Simulation summary

Compound; Space group; Case; Theory; Remark; Result
trigonal CuRb2SbBr6; P-3m1, No. 164; on the lattice of Rb2CuSbCl6; PBEsol; -; "average nearest-neighbor distance ⟨dNN⟩ 2.829 Å; average distance from the Br site to its 2 nearest neighbors 2.682 Å"
GaTe; -; isolated sheet; LDA; -; ΔHf -0.3 eV/atom
orthorhombic VScGe4; F222, No. 22; -; SevenNet-0 (machine-learned potential); -; average volume per atom 17 A^3/atom
hexagonal PbCuZr; P6_3/mmc, No. 194; +2.4% biaxial strain in the (0001) plane; PBE; -; "N(E) within ~0.2 eV of EF 0.431 states/eV per atom; E(ε) − E(0) 11.22 meV per atom; average of the two in-plane principal stresses (tension taken as positive) 3.812 GPa"
Cd2SSe; P3m1; +2.25% biaxial strain in the (11-20) plane; PBEsol; -; "lattice parameter a 4.251 Å; unit-cell parameter c 28.07 Å; crystallographic density Dx 5.201 g/cm^3; average nearest-neighbor distance ⟨dNN⟩ 2.571 Å; shortest Cd nearest-neighbour distance 2.543 Å; longest center-to-vertex distance in the Cd coordination polyhedron 2.662 Å"
orthorhombic Ge2SSe; Pmn2_1, No. 31; -1.5% uniaxial strain along [100]; rev-vdW-DF2; -; "E(ε) − E(0) 0.613 meV per atom; uniaxial stress (+ tensile, − compressive) -0.718 GPa"
rhombohedral Ag4CaPSb; R3m, No. 160; -; PET-MAD-S 1.6 (machine-learned potential); without LO-TO splitting; highest optical phonon frequency at Γ 216 cm^-1
Sb4SSe2Te3; -; isolated sheet; revPBE+D3(BJ); doubtful; ionization energy 4.9 eV